Computed values

ordered HgS0.5Te0.5 [P3m1] / MACE-MPA-0 (machine-learned potential) / lowest zone-center optical phonon frequency (negative if imaginary) 25.95 cm-1
boron nitride [P-6m2], (0001) plane strained biaxially by -1% / rev-vdW-DF2 / lowest zone-center optical phonon frequency (negative if imaginary) 50.36 cm-1
TiO2 [C2221] / PET-OMAD-S (machine-learned potential) / lowest zone-center optical phonon frequency (negative if imaginary) 16.63 cm-1
LuCrO3 [Pnma] / PET-OMat-S+D3(BJ) (machine-learned potential) (remark: not the ground state) / lowest zone-center optical phonon frequency (negative if imaginary) 75.69 cm-1